Crystal & Symmetry & Method & Magnetization M [μB/atom] \\
\hline
RuVAsO6 & P42nm & r2SCAN & 0.00 \\
Cr2AlKO8 & C2/m, monoclinic & r2SCAN & 0.00 \\
β-PbO2 & P42/mnm & HSE06 & 0.00 \\
VOF3 & Cmcm, orthorhombic & r2SCAN+D4 & 0.00 \\